Calculations on a single Ti self-adatom on Ti(0001) under 3% biaxial compression with transition-state theory on RPBE (remark: not checked against measurements; the clean slab's structure differs between functionals; the prefactor is assumed, and may be tenfold off; only a scale, as the barrier is under 3 kT) yield a rate per path of hopping in the easiest direction (250 °C) of 6.5e+11 s⁻¹ and a rate per path of hopping in the easiest direction (400 °C) of 1.6e+12 s⁻¹. Calculations on antipolar orthorhombic (Pbca) HfO2 with Al on 6.25% of the cation sites and Nb on 6.25% of the cation sites (clamped to the polar phase's (001) plane at +2% biaxial strain, in its own lowest orientation, one quasi-random Hf28Al2Nb2O64 cell) with r²SCAN+rVV10 yield a mean Bader charge of Al of 2.59 e, a mean Bader charge of Hf of 2.73 e, a mean Bader charge of Nb of 2.88 e and a mean Bader charge of O of -1.36 e. With HSE06, we obtain for fluorine in an interstitial position complexed with molybdenum on the indium site in cubic In2O3 (charge +1, spin 1/2, on the In site with 6 O at a mean 2.19 Å, about C1 symmetry, nucleus: In with 6 O at 2.12 to 2.25 Å, 3.37 Å from the atom with the most spin) (remark: the isotropic part lacks core polarization) a principal ¹¹⁵In hyperfine value (smallest in size) of 97.8 MHz, a principal ¹¹⁵In hyperfine value (middle in size) of 98.1 MHz and a principal ¹¹⁵In hyperfine value (largest in size) of 105 MHz. With HSE06 on r²SCAN geometries, we obtain for an O atom (bonded to 1 In, 1 Ga and 2 Zn; 3.55 Å from the defect) at interstitial H (charge +1; as a hydroxyl; nearest metals Zn at 2.5 Å, Ga at 2.5 Å, Zn at 2.5 Å, In at 2.7 Å and In at 2.7 Å) in amorphous In-Ga-Zn oxide (In:Ga:Zn = 2:1:2) (remark: such values missed their lab check; a learned potential made the glass; includes a lasting rearrangement of the glass) a quadrupole coupling C_Q of ¹⁷O of 2.48 MHz. Calculations on thermal ALD of ScSi on Sc/Si-terminated ScSi(010) (axes c < a < b) from ScBr3, then Si2Cl6, then H2 (doses: 10 Pa for 2 s then 100 Pa for 10 s then 100 Pa for 10 s, with 5 s purges) with a mean-field microkinetic model on RPBE//rev-vdW-DF2 (worse than guessing on published processes) (remark: this model missed its lab check; the model has no silicide that is richer in Si; some by-products' volatility is assumed; no growth of ScSi; that may be false, as this functional puts deposition too far uphill) yield a net Sc growth per cycle (100 °C) of 0.00 atoms/nm², a net Sc growth per cycle (200 °C) of 0.00 atoms/nm², a net Sc growth per cycle (300 °C) of 0.00 atoms/nm² and a net Sc growth per cycle (400 °C) of 0.00 atoms/nm². Calculations on the reaction SiH3Cl* → SiH3* + Cl* on Si-terminated tetragonal WSi2(112) precovered with 18.5 W per nm² (1.24 nm² cell) with optB88-vdW//rev-vdW-DF2 (remark: the same calculation in rev-vdW-DF2 missed its lab check on clean surfaces' barriers; an adsorbed state may be short-lived; the layer is metastable; no saddle, as the path falls straight to the products; a reactant or product has no intact minimum) yield an energy of the proposed path's top above the separately adsorbed products of 1.59 eV. With rev-vdW-DF2, we obtain for Si2H6 adsorbed on Ru/Si-terminated CsCl-type RuSi(110) precovered with 3.1 PF3 per nm² (0.97 nm² cell) (remark: an adsorbate has partly split; it may split as it lands) a net Bader charge on the adsorbate of 0.39 e, a work function change on adsorption of -0.15 eV and a highest harmonic wavenumber of the adsorbate of 2176 cm-1. With r2SCAN, we obtain for brittle cleavage along a (111) sheet of Ta solutes occupying Rh lattice sites in Rh (Fm-3m, no. 225) (1 Ta per 4 primitive in-plane unit cells (planar density 4.0 × 10¹⁴ cm⁻²), electrically neutral cell, fracture plane between layers initially 2.19 Å apart) (remark: r2SCAN probably overstates the clean faces' magnetism) a rigid separation energy (at a rigid opening of 2.2 Å) of 4.600 J/m² and a rigid separation energy (rigidly separated, far apart) of 4.972 J/m². Calculations on Si substituting for W in amorphous W64B20N16 (site average) with PBEsol on r²SCAN geometries (remark: not checked against measurements; a learned potential made the glass; some hops differ from the host atom's; sites were chosen for an easy hop of the host's atom) yield a binding energy to a neighbouring W vacancy (positive if they attract) of -0.14 eV and an activation energy of the vacancy hop relative to W's own (barrier difference less binding) of -0.40 eV. Calculations on the removal of one surface atom as H2O(g) on amorphous Si2N2O surface carrying 1.7 NH2, 3.4 OH and 3.4 NH per nm², with 5.1 HF per nm² adsorbed (surface unit cell of 1.18 nm²) with rev-vdW-DF2//r²SCAN+rVV10 (remark: not checked against measurements; a rebuilt layer, which a real surface needn't reach; an upper bound; one patch of a glass that a learned potential made; the starting surface has a lower form) yield a removal energy (at the easiest site found, with any ligands taken from the surface) of 1.12 eV. Calculations on a Cl atom (bonded to Mo, and to Si of the surface) of intact adsorbed MoO2Cl2 on bare Si(100), with buckled dimers (p(2×2)) (coverage 0.85 per nm²) with PBEsol ΔSCF on r²SCAN+rVV10 geometries (remark: not checked against measurements; at best metastable, as a reacted form is lower) yield a core-level Cl 2p3/2 binding-energy shift (relative to Cl bonded to Mo in gaseous MoO2Cl2) of -1.95 eV. With PBEsol, we obtain for the polar Pca2₁ phase of HfO2 with 6.25 cat.% Ba and compensating vacancies on 3.12% of O sites (in-plane cell vectors of the polar phase's (111) plane scaled by 0% biaxial strain, own orientation of lowest energy, one special quasi-random Hf30Ba2O62 cell) (remark: not checked against measurements) a shortest edge of the pseudocubic cell of 5.014 Å, a middle edge of the pseudocubic cell of 5.100 Å and a longest edge of the pseudocubic cell of 5.274 Å. Calculations on an isolated aluminum adatom on the (110) surface of copper subjected to 1.5% tensile biaxial strain with transition-state theory on PBEsol with r²SCAN+rVV10's prefactor (remark: not checked against measurements) yield a rate per path of hopping in the second easiest direction (25 °C) of 3.5e-07 s⁻¹, a rate per path of hopping in the second easiest direction (100 °C) of 0.0025 s⁻¹, a rate per path of hopping in the second easiest direction (250 °C) of 64 s⁻¹ and a rate per path of hopping in the second easiest direction (400 °C) of 18000 s⁻¹. Calculations on the band of the O-H stretch of OH bonded to Hf (the 2nd highest in wavenumber of 3 such; one mode per cell) at the reacting site before the step Hf-O-H* + ZnEt2 → Hf-O-ZnEt* + C2H6 (earlier: HfCl4 binds at O-H and loses Cl as HCl, then H2O replaces the grafted group's Cl with OH, releasing HCl (three times)) on Q³ α-cristobalite SiO2(101) surface (4.9 SiOH nm⁻²) (1.6 nm² supercell) with r²SCAN+rVV10 yield a mean length of the stretching bonds of 0.959 Å and a Cartesian force constant between the bond's two atoms (along the bond) of 51.2 eV/Å². Calculations on vanadium on the silicon site in beta-Si3N4 (charge -2, spin 3/2, about Cs symmetry, nucleus: V with 4 N at 1.98 to 2.00 Å, part of the defect and with the most spin) with DD-PBE0 on HSE06 geometries (remark: not checked against measurements) yield a quadrupole coupling eQVzz/h of ⁵¹V of 8.47 MHz. With ωB97X-D3(BJ), we obtain for the exchange reaction RuCl4(g) + SiH2Cl2(g) → RuHCl3(g) + SiHCl3(g) a Si-H distance (reacting bond in the second reactant) of 1.47 Å, a Si-H Mayer bond order (reacting bond in the second reactant) of 0.94 and a Hirshfeld charge on the Si in the second reactant of 0.35 e. With PBEsol on HSE06 geometries, we obtain for lanthanum on the zirconium site complexed with lanthanum on the hafnium site in Hf1 O4 Zr1 (Pc, no. 7) (polar orthorhombic phase, Hf and Zr in alternate (001) planes, charge -1, spin 1/2, about C1 symmetry, nucleus: O with 2 Hf at 2.07 to 2.11 Å and 1 Zr at 2.16 Å, 2.68 Å from the atom with the most spin) (remark: this charge is never the stable one; the defect's images may have set the spin's place) an isotropic ¹⁷O hyperfine coupling a of -4.90 MHz, an axial ¹⁷O hyperfine coupling b (A∥ = a + 2b) of -10.3 MHz, a quadrupole coupling eQVzz/h of ¹⁷O of 0.74 MHz and a net spin on the atom (in its Voronoi cell) of 0.065 electrons. Calculations on layered hexagonal (held flat) Al0.75Sc0.25N with P on 4.17% of the anion sites (no applied stress, one SQS realization with cell contents Al36Sc12P2N46) with PBEsol (remark: not checked against measurements) yield an energy relative to the wurtzite phase of 147.0 meV per formula unit. With r2SCAN, we obtain for a periodically ordered alloy containing 1 Ru_W per 16 W lattice sites in W (Im-3m, no. 229) (neutral W15Ru supercell, space group Pm-3m, uniaxial tension along [100], transverse stresses relaxed) a true tensile stress (at 13.4% tensile strain) of 28.5 GPa, a true tensile stress (at 15% tensile strain) of 28.1 GPa and a true tensile stress (at 17.5% tensile strain) of 25.4 GPa. With B3LYP-D4/C-PCM, we obtain for the fourth transition state in the aqueous cleavage of the Si-N bond of SiF3-N(SiH3)2 (a cluster model of silicon nitride) by HF2⁻ (4 further explicit waters, etchant at 1 mol/L, associative path; at this point: Si-N breaks) a Si-N distance (bond to the leaving group) of 3.404 Å and a magnitude of the imaginary frequency of 36 cm-1. Calculations on polar orthorhombic ZrO2 (space group Pca2_1) with 6.25% of the cations replaced by V and 3.12% of the anions replaced by N (at zero stress, one Zr30V2O62N2 SQS realization, spatially uniform switching, roles of polar and spacer layers exchanged) with HSE06 on r²SCAN+rVV10 geometries yield a calculated band gap (at the transition state) of 3.91 eV. Calculations on ruthenium in an interstitial position in cubic La2O3 (Ia-3, no. 206) with HSE06 (remark: a lower state may be missing; less sure for a partly filled d or f shell; r2SCAN misplaces the host's 4f levels; an unsure finite-size correction; the host's gap may be too narrow; this method missed its lab check) yield a transition level above valence band (+5/+4) of 0.77 eV and a transition level below conduction band (+5/+4) of 4.17 eV. With r2SCAN, we obtain for a Ga atom (bonded to 4 O; 3.88 Å from the defect) at interstitial H (charge -1; as a hydroxyl; nearest metals Ga at 2.4 Å, Ga at 2.6 Å, In at 2.7 Å, Ga at 2.9 Å and In at 2.9 Å) in In-Ga-O in the amorphous phase (In:Ga at. ratio 1:2) (remark: such values missed their lab check; a learned potential made the glass; metals trap two of the electrons, and in HSE06 such forms are almost never as stable as charge +1; includes a lasting rearrangement of the glass) a quadrupole coupling C_Q of ⁷¹Ga of -16.4 MHz and a field-gradient asymmetry η of 0.57. With DD-PBE0 on HSE06 geometries, we obtain for C on O's site next to N on O's site in monoclinic ZrO2 (P21/c) (charge 0, spin 1/2, on the O site with 4 Zr at a mean 2.21 Å and the O site with 3 Zr at a mean 2.09 Å, about C1 symmetry, nucleus: C with 1 N at 1.41 Å and 4 Zr at 2.13 to 2.46 Å, part of the defect, 1.41 Å from the atom with the most spin) (remark: this charge is never the stable one) an isotropic ¹³C hyperfine coupling a of 3.95 MHz, an axial ¹³C hyperfine coupling b (A∥ = a + 2b) of 30.1 MHz and a net spin on the atom (in its Voronoi cell) of 0.353 electrons.